| Crystal | Symmetry | Case | Theory | Calculated E_g [eV] |
|---|---|---|---|---|
| GeSi2O6 | C2 | -1.5% biaxial strain in the (100) plane | HSE06@PBE | 6.32 |